Calculated properties

* Ba2SrTi3O9 (No. 65), -2.25% axial strain along [001] at fixed cross-section: rigid-ion Morse (force field) E_strained − E_unstrained 5.029 meV atom⁻¹, uniaxial stress σ (positive in tension) -5.907 GPa